Task: estimate the PBEsol on HSE06 geometries result for an O vacancy (charge +2; 2.9 Å into the amorphous SiO2 from the interface; nearest its centre are O at 2.6 Å, O at 2.6 Å and O at 2.7 Å) in a stack of amorphous SiO2 on amorphous InGaZnO4 (model 2) (remark: atoms' shifts narrowly missed their lab check; one small model of the interface; includes a wider rearrangement of the stack; atoms move off their sites).
Answer: initial-state contribution to the defect-induced Si 2p binding-energy shift of an atom 2.9 Å from the defect's center 1.10 eV, initial-state contribution to the defect-induced O 1s binding-energy shift of an atom 2.9 Å from the defect's center 0.29 eV, initial-state contribution to the defect-induced Si 2p binding-energy shift of an atom 3.0 Å from the defect's center 0.46 eV, mean initial-state O 1s core-level shift (CLS) in binding energy due to the defect for 2 atoms at 3.1 Å from its centre 0.64 eV, initial-state ΔBE(O 1s) due to the defect (single atom, lower ΔBE of 2 site types 3.2 Å from defect center) 0.61 eV and defect-induced O 1s core-level binding energy shift (initial-state approximation, single atom at 3.2 Å from the defect centre, higher-valued of 2 groups there) 0.76 eV

Task: estimate the rev-vdW-DF2 result for the reaction Ru(C6H6)(chd)* → Ru(cyclo[CH2CHCHCHCHCH])(C6H6)* + H* on Ru(10-11) (chd: 1,3-cyclohexadiene) (remark: this method missed its lab check).
Answer: intrinsic activation energy of the surface step, from the adsorbed reactant 0.82 eV and transition-state energy relative to the gas-phase reactant -1.14 eV

Task: estimate the r²SCAN-D4/SMD//B3LYP-D4 result for the aqueous cleavage of the Cd-S bond of Cd(OH)(H2O)2-SH (a cluster model of CdS) by OH⁻ (3 further explicit waters, etchant at 1 mol/L, hydrolysis) (remark: this method missed its lab check; the metal has fewer neighbors than in many solids, so may react far more easily than its film; the metal may hold too few waters; ωB97M-V's barriers on metals are below measured ones).
Answer: Gibbs free energy barrier at 25 °C (largest rise from the reactants or any preceding minimum) 61.6 kJ/mol and log10(k_Eyring/s⁻¹) per bond at 25 °C with 1 mol/L etchant 2.0

Task: estimate the TASK on r²SCAN+rVV10 geometries result for an MFM capacitor at V = 0 (film: Pca21 Hf₀.₅Zr₀.₅O₂ (001), both electrodes: Mo (110)) (8 cation monolayers of ordered alloy, misfit taken up by straining the bcc Mo, abrupt interfaces, no domain walls, 1/2 ML of N added at the top interface (ML = one per outermost cation), downward polarization referred to cubic fluorite) (remark: not checked against measurements).
Answer: out-of-plane electric field E_z inside the film (negative if antiparallel to P) 0.8 MV/cm

Task: estimate the harmonic transition-state theory on rev-vdW-DF2 result for CCCH₂CH₂CH(O)CO* → CCCH₂CH₂CH(C)O* + O* on Ir(100) (remark: this method missed its lab check on barriers).
Answer: lg(k_fwd/s⁻¹) at 200 °C 0.2, lg(k_fwd/s⁻¹) at 300 °C 2.3, lg(k_fwd/s⁻¹) at 400 °C 3.8 and log10(k_rev/s⁻¹) at 300 °C, per site at unit coverages 2.6

Task: estimate the harmonic transition-state theory on rev-vdW-DF2 result for the reaction Al(CH3)2Cl* → Al(CH3)2* + Cl* on Al-terminated Al3Ta(110) precovered with 15.1 F per nm² (1.4 nm² cell) (remark: this method missed its lab check on clean surfaces' barriers; the surface itself rearranges; the layer rearranges into a lower form than its reference; the layer has a lower arrangement that the search missed; counts from the reactant's rearranged layer; the search may have missed a lower arrangement of the layer; may include a further rebuilding of the surface; may be too fast, as any rise to the separated fragments isn't counted).
Answer: lg(k_fwd/s⁻¹) at 200 °C 12.1, lg(k_fwd/s⁻¹) at 300 °C 12.2 and lg(k_fwd/s⁻¹) at 400 °C 12.3

Q: What does DFT (r2SCAN) give for an O atom (bonded to 1 In and 3 Zn; 3.42 Å from the defect) at interstitial H (charge -1; as a hydroxyl; nearest metals In at 2.5 Å, Zn at 2.5 Å, Zn at 2.6 Å, Zn at 2.6 Å and Zn at 2.7 Å) in amorphous InZnO_x (In/Zn = 1/3) (remark: not checked against measurements; a learned potential made the glass; it may ionize in a larger cell; metals trap two of the electrons, and in HSE06 such forms are almost never as stable as charge +1; includes a lasting rearrangement of the glass; without the cell's charged background, about 0.2 eV higher per unit of positive charge; with the core hole its sign may differ)?
A: The initial-state O 1s binding energy relative to the average for oxygen in the defect-free film is 0.03 eV and the ΔE_B(O 1s, initial state) with respect to the same site in the defect-free cell is -0.07 eV.

Q: What does hybrid DFT (HSE06) give for Y on Al's site next to interstitial O in alpha-Al2O3 (R-3c) (charge +1, spin 1/2, about C1 symmetry)?
A: The spin population summed over all Al atoms is 0.00 electrons, the spin population summed over all O atoms is 1.00 electrons and the spin population summed over all Y atoms is -0.01 electrons.

Task: estimate the PBEsol ΔSCF on r²SCAN geometries result for interstitial carbon neighboring titanium substituting for silicon in 4H-SiC (4H polytype, charge +2, on the Si site with 4 C at 1.88 to 1.89 Å and the C site with 4 Si at 1.89 Å, atom: Ti with 6 C at 1.98 to 2.80 Å and 3 Si at 2.62 to 2.64 Å, part of the defect) (remark: such values missed their lab check, which had only other elements).
Answer: Ti 2p binding energy minus that of titanium substituting for silicon in charge state 0 0.63 eV

Q: What does DFT (PBEsol) give for the solute In on the (111) surface of Al (Fm-3m) (unreconstructed, with the B step (close-packed, with a triangular microfacet), on the vicinal (332) surface with terraces 13.1 Å wide, one In per 8.5 Å of step) (remark: the same calculation in r2SCAN+rVV10 missed its lab check)?
A: The terrace-to-step segregation energy (lowest-energy site on each, positive for enrichment at steps) is 0.27 eV, the change in step formation energy per unit length when In moves from a terrace site to a step site is -31 meV/Å, the dilute-limit Boltzmann estimate of log10(best step site occupancy/best terrace site occupancy) at 25 °C is 4.5, the dilute-limit Boltzmann estimate of log10(best step site occupancy/best terrace site occupancy) at 200 °C is 2.9 and the dilute-limit Boltzmann estimate of log10(best step site occupancy/best terrace site occupancy) at 400 °C is 2.0.

Q: What does ωB97M-V/SMD//B3LYP-D4 give for the Al(OH)₂(H₂O)-AsH₂ + H₂O₂ reaction in water (Al–As bond oxidation, cluster model of AlAs) (3 additional explicit water molecules, 1 M etchant, stepwise oxidation) (remark: this method missed its lab check; the metal has fewer neighbors than in many solids, so may react far more easily than its film; the metal may hold too few waters; ωB97M-V's barriers on metals are below measured ones)?
A: The contribution of the gas-phase electronic energy to Δ‡G at T = 25 °C is 108.4 kJ/mol, the implicit-solvent correction to the activation free energy at 25 °C is -49.3 kJ/mol, the ΔZPVE term in ΔG‡ (25 °C) is -4.4 kJ/mol, the thermal enthalpy term ΔH‡_therm of the Gibbs energy of activation at 25 °C is -0.2 kJ/mol and the entropic contribution (−TΔS‡) to the Gibbs free energy of activation at 25 °C is 1.7 kJ/mol.

Q: What does r²SCAN+rVV10//rev-vdW-DF2 give for MoBr₄* + SiCl₃* → MoBr₃* + SiBrCl₃* on Si-terminated h-MoSi₂(101̄1) (remark: this method puts whole depositions too far uphill; the surface itself rearranges)?
A: The ΔE_rxn (species adsorbed separately) is 0.41 eV.